r²SCAN run on MgZrSb (#139) finished: DOS(EF) (with SOC) = 0.47 per eV per atom
r²SCAN run on Ti4AlBi2 (I4/mcm) finished: DOS(EF) (with SOC) = 0.53 per eV per atom
r²SCAN run on PtAgAu₂ (#65) finished: DOS(EF) (with SOC) = 0.34 per eV per atom
r²SCAN run on PdPtAgB (#160) finished: DOS(EF) (with SOC) = 0.21 per eV per atom
r²SCAN run on SmIrSb (Pnma) finished: DOS(EF) (with SOC) = 0.49 per eV per atom
r²SCAN run on Pt₄ZnAl₃ (#139) finished: DOS(EF) (with SOC) = 0.29 per eV per atom, E_coh (SOC) = 4.99 eV/atom
r²SCAN run on W2Rh9Cu (P4/mmm) finished: DOS(EF) (with SOC) = 0.62 per eV per atom, E_coh (SOC) = 5.71 eV/atom
r²SCAN run on Zr₅Sb (#65) finished: DOS(EF) (with SOC) = 1.13 per eV per atom
r²SCAN run on Rb₂BaAcF₈ (#119) finished: DOS(EF) (with SOC) = 0.94 per eV per atom
r²SCAN run on Y2Au2Sn (P42/mnm) finished: DOS(EF) (with SOC) = 0.34 per eV per atom
r²SCAN run on YPtCu (P-6m2) finished: DOS(EF) (with SOC) = 0.60 per eV per atom, E_coh (SOC) = 5.16 eV/atom
r²SCAN run on Zr₅W (#8) finished: DOS(EF) (with SOC) = 1.16 per eV per atom, E_coh (SOC) = 5.82 eV/atom
r²SCAN+rVV10 run on Ba₄Pd₂Bi₅ (#10) finished: DOS(EF) (with SOC) = 0.43 per eV per atom
r²SCAN run on IrGa₃ (#63) finished: DOS(EF) (with SOC) = 0.31 per eV per atom
r²SCAN run on Hf₃NbFe₈ (#160) finished: DOS(EF) (with SOC) = 0.54 per eV per atom, E_coh (SOC) = 5.30 eV/atom
r²SCAN run on Ce₃NpZr₂N₆ (#12) finished: DOS(EF) (with SOC) = 0.68 per eV per atom
r²SCAN run on PaSiB (P-6m2) finished: DOS(EF) (with SOC) = 0.45 per eV per atom
r²SCAN run on Dy₅Au₂Bi (#140) finished: DOS(EF) (with SOC) = 0.81 per eV per atom
r²SCAN run on Zr6MnSn2 (P-62m) finished: DOS(EF) (with SOC) = 0.74 per eV per atom
r²SCAN run on Nb₄WMo₃ (#123) finished: DOS(EF) (with SOC) = 0.56 per eV per atom
r²SCAN run on K₃Au₅Pb (#74) finished: DOS(EF) (with SOC) = 0.20 per eV per atom
r²SCAN run on Ta₂Mo₅ (#166) finished: DOS(EF) (with SOC) = 0.44 per eV per atom
r²SCAN run on MgPt₇In₂P₂ (#139) finished: DOS(EF) (with SOC) = 0.36 per eV per atom
r²SCAN+rVV10 run on EuLu₂Po₄ (#10) finished: DOS(EF) (with SOC) = 0.10 per eV per atom